Simulation summary

| Formula | System | Functional | Remark | Quadrupole coupling C_Q of ¹⁷O [MHz] | Field-gradient asymmetry η |
|---|---|---|---|---|---|
| amorphous form of InGaZnO$_4$ | O atom (neighbours Ga at 1.85 Å (which has 3 O), In at 2.07 Å (6 O), In at 2.08 Å (5 O); 2.69 Å from the defect) at an O vacancy holding one H (charge +1; as H on metal; the missing O was bonded to 2 Ga and 1 Zn; nearest metals Ga at 1.8 Å, Zn at 2.0 Å, Ga at 2.8 Å, In at 2.9 Å and In at 3.4 Å) | r2SCAN meta-GGA | such values missed their lab check; a learned potential made the glass; includes a lasting rearrangement of the glass | 5.01 | 0.21 |